Calculated properties

Ta2Re3W2 in Cm
functional: PBEsol
calculated E_g: 0.0 eV

triclinic Be2H3BO5 in No. 1
functional: HSE12s
calculated E_g: 7.8 eV